First-principles data

Within GGA-PBE, the (100) PdAuCu2Sn2 surface [I4mm] (thickness t = 8.0 Å) is found to have a density of states within about 0.2 eV of the Fermi level of 0.367 states/eV per atom.
FeB-type hafnium monosilicide [Pnma] was studied in GGA-PBE, where its density of states within about 0.2 eV of the Fermi level equals 0.220 states/eV per atom.
the (001) Fe2Co surface [Fmmm] (thickness t = 12.1 Å) was studied in GGA-PBE, where its density of states within about 0.2 eV of the Fermi level equals 0.793 states/eV per atom, its spin polarisation near the Fermi level equals -55.54 % and its largest spin moment on one atom equals 2.703 μB.
Within GGA-PBE, the (11-20) TiCu surface [P-6m2] (thickness t = 4.1 Å) is found to have a density of states within about 0.2 eV of the Fermi level of 1.353 states/eV per atom.
Within WC, the (001) rock-salt zirconium(III) nitride surface [Fm-3m] (thickness t = 6.8 Å) is found to have a density of states within about 0.2 eV of the Fermi level of 0.296 states/eV per atom.
Within GGA-PBEsol, CoNiSi4 [R-3m] is found to have a density of states within about 0.2 eV of the Fermi level of 0.187 states/eV per atom.
the (110) elemental iron surface [Fm-3m] (thickness t = 3.6 Å) was studied in GGA-PBEsol (remark: doubtful), where its density of states within about 0.2 eV of the Fermi level equals 2.286 states/eV per atom.
the (001) CoPtSi2 surface [P21] (thickness t = 14.1 Å) was studied in GGA-PBEsol, where its density of states within about 0.2 eV of the Fermi level equals 0.340 states/eV per atom.
the (100) Cu2Sb-type manganese aluminum germanide surface [P4/nmm] (thickness t = 9.6 Å) was studied in GGA-PBE, where its density of states within about 0.2 eV of the Fermi level equals 0.547 states/eV per atom, its spin polarisation near the Fermi level equals -12.75 % and its largest spin moment on one atom equals 2.585 μB.
the (11-20) WC-type vanadium(III) nitride surface (thickness t = 5.5 Å) was studied in RPBE, where its density of states within about 0.2 eV of the Fermi level equals 0.797 states/eV per atom.
the (010) Ir3Pt surface [Pmmn] (thickness t = 3.8 Å) was studied in GGA-PBE, where its density of states within about 0.2 eV of the Fermi level equals 1.686 states/eV per atom.
Experiment gives Fe0.6Ni0.4 (alloy, Fm-3m) an ordered moment of 2.44 μB (polycrystal, for Fe, 298 K, disordered, neutron scattering). Fe3Ni2 [I4/mmm] was studied in r2SCAN meta-GGA, where its density of states within about 0.2 eV of the Fermi level equals 0.660 states/eV per atom, its spin polarisation near the Fermi level equals -61.24 % and its largest spin moment on one atom equals 2.923 μB.
Within r2SCAN meta-GGA, the (11-20) WSiC2 surface [P63mc] (thickness t = 7.8 Å) is found to have a density of states within about 0.2 eV of the Fermi level of 0.257 states/eV per atom.
Within r2SCAN meta-GGA, the (110) iron monoboride surface [I41/amd] (thickness t = 5.1 Å) is found to have a density of states within about 0.2 eV of the Fermi level of 0.536 states/eV per atom, a spin polarisation near the Fermi level of -31.16 % and a largest spin moment on one atom of 2.217 μB.
Within r2SCAN meta-GGA, the (11-20) surface of TiHfCN [R3m] (6.3 Å film) (remark: doubtful) is found to have a density of states within about 0.2 eV of the Fermi level of 0.390 states/eV per atom.
Within r2SCAN+rVV10, a free-standing 2D crystal of PdNb2S6 [C2/m] (2 ML) is found to have a density of states within about 0.2 eV of the Fermi level of 0.138 states/eV per atom.
the (110) wolfram surface [Im-3m] (thickness t = 6.8 Å) was studied in WC, where its density of states within about 0.2 eV of the Fermi level equals 0.917 states/eV per atom.
the (100) delta-NbNi3 surface (thickness t = 8.4 Å) was studied in DFT-LDA, where its density of states within about 0.2 eV of the Fermi level equals 0.724 states/eV per atom.
the (11-20) HfMoN2 surface [P-6m2] (thickness t = 3.6 Å) was studied in AM05, where its density of states within about 0.2 eV of the Fermi level equals 0.689 states/eV per atom.
The (0001) surface of Ti2O3 [R-3c] (9.2 Å film) was studied in PBEsol+D3(BJ), where its density of states within about 0.2 eV of the Fermi level equals 0.988 states/eV per atom.
the (10-10) NiAs-type ferrous telluride surface (thickness t = 14.3 Å) was studied in DFT-LDA, where its density of states within about 0.2 eV of the Fermi level equals 1.191 states/eV per atom, its spin polarisation near the Fermi level equals -41.17 % and its largest spin moment on one atom equals 2.411 μB.
Within GGA-PBE, the (10-10) ε-tantalum(III) nitride surface [P-62m] (thickness t = 6.0 Å) is found to have a density of states within about 0.2 eV of the Fermi level of 0.557 states/eV per atom.
The (0001) surface of Ni3Sn [P63/mmc] (10.5 Å film) was studied in GGA-PBE (remark: doubtful), where its density of states within about 0.2 eV of the Fermi level equals 0.845 states/eV per atom.
A free-standing 2D crystal of TaPbPCl [P3m1] (1 monolayer) was studied in rSCAN (remark: doubtful), where its density of states within about 0.2 eV of the Fermi level equals 0.331 states/eV per atom.
Within GGA-PBE, a (11-20) film of NiAl (about 8 Å thick ({110} on the underlying cubic axes), with Sn for the outermost Al) is found to have a density of states within about 0.2 eV of the Fermi level of 0.720 states/eV per atom.
A thin film exposing the (110) face of cobalt monoaluminide (ca. 8 Å thick, outermost aluminum exchanged for germanium) was studied in r2SCAN meta-GGA, where its density of states within about 0.2 eV of the Fermi level equals 0.610 states/eV per atom.
Within DFT-LDA, a free-standing 2D crystal of ordered TaS0.5Se1.5 [R3m] (2 ML) is found to have a density of states within about 0.2 eV of the Fermi level of 0.769 states/eV per atom.
Within GGA-PBEsol, a (110) film of TiFe (about 8 Å thick, with Ru for the outermost Fe) is found to have a density of states within about 0.2 eV of the Fermi level of 0.737 states/eV per atom.
Within r2SCAN meta-GGA, the (100) NiZnAs2Te2 surface [Pmn21] (thickness t = 6.5 Å) is found to have a density of states within about 0.2 eV of the Fermi level of 0.735 states/eV per atom.
Within revPBE, a thin film exposing the (110) face of elemental rhodium (ca. 13 Å thick, outermost rhodium exchanged for silver) is found to have a density of states within about 0.2 eV of the Fermi level of 1.139 states/eV per atom.
Within DFT-LDA, Fe4Ni [C2/m] is found to have a density of states within about 0.2 eV of the Fermi level of 0.881 states/eV per atom, a spin polarisation near the Fermi level of -48.72 % and a largest spin moment on one atom of 2.598 μB.
AgSn2 [I4/mmm] was studied in AM05, where its density of states within about 0.2 eV of the Fermi level equals 0.389 states/eV per atom.